When Nb1 Se1 Ta1 (No. 99) is calculated with r2SCAN+D3(BJ), the heat of formation is -0.58 eV atom⁻¹.
When ordered YSc0.5In0.5N2 (No. 69) is calculated with vdW-DF3-opt1 (remark: doubtful: it includes the strain energy of another functional's geometry), the heat of formation is -1.49 eV atom⁻¹.
We ran WC on LuAg7O12 (Im-3) (remark: doubtful: it includes the strain energy of another functional's geometry) and found that its heat of formation is -0.52 eV atom⁻¹.
When Ca1 Cu4 P2 (No. 166) is calculated with DFT (r2SCAN), the heat of formation is -0.48 eV atom⁻¹.
When stannite-type Cu2CoGeSe4 is calculated with DFT (r2SCAN) (remark: not the ground state), the heat of formation is -0.32 eV atom⁻¹.
When Cu5Hg (Cmmm) is calculated with mBEEF (remark: doubtful: it includes the strain energy of another functional's geometry), the heat of formation is 0.08 eV atom⁻¹.
When C1 N3 Ti4 (No. 65) is calculated with hybrid DFT (HSE06) (remark: doubtful: it includes the strain energy of another functional's geometry), the heat of formation is -1.69 eV atom⁻¹.
We ran DFT (r2SCAN) on B4 Mn2 Ti1 (No. 71) and found that its heat of formation is -0.71 eV atom⁻¹.
We ran LAK on AgCu2Al (P4/mmm) (remark: doubtful: it includes the strain energy of another functional's geometry) and found that its heat of formation is 0.02 eV atom⁻¹.
When O1 P1 Zr3 (No. 148) (ordered, space group R-3, 62% unlike pairs) is calculated with DFT (r2SCAN), the heat of formation is -1.61 eV atom⁻¹.
We ran SevenNet-l3i5 (machine-learned potential) on As1 Ga1 N3 Sc3 (No. 156) (remark: doubtful: it relaxed to a cell whose proportions differ from the given one's by over 8%) and found that its heat of formation is -1.09 eV atom⁻¹.
When Be1 Se2 Te1 Zn2 (No. 156) is calculated with MACE-MPA-0 (machine-learned potential), the heat of formation is -0.63 eV atom⁻¹.